Calculated properties

formula	symmetry	system	functional	surface energy [J/m²]
Sc₃O	P6₃/mcm, no. 193	(0001) surface, top layer half a layer of O, then 3 Sc	r²SCAN	1.54
full-Heusler Pd₂HfIn	-	(111) surface, top layer half a layer of In, then Pd	r²SCAN	1.60
Gd5Ir2	C2/c	(110) surface, ending in Gd over Ir	r²SCAN	1.12
SrCu₉Sn₄	I4/mcm, no. 140	(110) surface, top layer half a layer of Sr, then Sn	r²SCAN	1.08